At the DFT (PBE) level, the (110) face of sinoite (N₂OSi₂) (slab thickness = 18.9 Å) shows an ionization potential of 6.70 eV.
According to DFT-LDA, the BaFe₂S₃(110) surface (Cmcm) (slab thickness = 19.8 Å) (remark: doubtful: it includes the strain energy of another functional's geometry) has a surface energy of 0.56 J/m².
At the DFT (PBE) level, a slab cut parallel to the (111) plane of Cu (t ≈ 10 Å, outermost Cu atoms replaced with Ni) (remark: doubtful) shows a spin polarisation near the Fermi level of -52.37 % and a largest spin moment on one atom of 0.409 μB.
According to DFT (r2SCAN), Mo3CrN4 (P-3m1) (remark: doubtful: it includes the strain energy of another functional's geometry) has an energy of formation of -0.49 eV per atom.